Computed values

Within r²SCAN, Sr10Si10O [C2/m, no. 12] (remark: doubtful: a label or description may not fit the structure that was computed) is found to have a cell length a of 18.52 angstrom.